Calculated properties

| Crystal | Case | Method | Remark | Average Br–Y ICOHP of added Br bonded to 3 Y [eV] | Average covalent bond order ICOBI between Br and Y for newly added Br bonded to 3 Y |
|---|---|---|---|---|---|
| HBr-adsorbed bixbyite Y2O3(111) (4.6 HBr/nm², initially bare) | 1.94 nm² supercell | r2SCAN+rVV10 | a rebuilt layer, which a real surface needn't reach; from a provisional projection | -2.07 | 0.33 |